Calculated properties

DFT-r2SCAN gives NbCoGe (No. 186) a formation energy of -0.41 eV per atom. PET-OMat-S (machine-learned potential) gives Sr₃AsBr₃ (No. 221) a formation energy of -1.93 eV per atom. DFT-HSE06 gives Cd3Zn2SeS3Te (Cm) a formation energy of -0.76 eV per atom. r2SCAN+D3(BJ)-ATM gives GaPSSe₃ (No. 1) (remark: doubtful: it includes the strain energy of another functional's geometry) a formation energy of -0.41 eV per atom.